Simulation summary

* gaseous SiH2ClBr, name: bromochlorosilane: binary-encounter-Bethe (BEB) theory on G0W0 levels//ωB97X-D3(BJ) (remark: not checked against measurements) 12 eV total electron ionisation (EI) cross-section 0.187 Å², 15 eV total electron ionisation (EI) cross-section 1.70 Å², 20 eV total electron ionisation (EI) cross-section 4.67 Å², 30 eV total electron ionisation (EI) cross-section 8.48 Å², 50 eV total electron ionisation (EI) cross-section 11.1 Å², 70 eV total electron ionisation (EI) cross-section 11.3 Å²
* gaseous Si2H5Cl, name: chlorodisilane: binary-encounter-Bethe (BEB) theory on G0W0 levels//ωB97X-D3(BJ) (remark: not checked against measurements) 12 eV total electron ionisation (EI) cross-section 0.237 Å², 15 eV total electron ionisation (EI) cross-section 1.86 Å², 20 eV total electron ionisation (EI) cross-section 5.08 Å², 30 eV total electron ionisation (EI) cross-section 9.29 Å², 50 eV total electron ionisation (EI) cross-section 12.0 Å², 70 eV total electron ionisation (EI) cross-section 12.1 Å²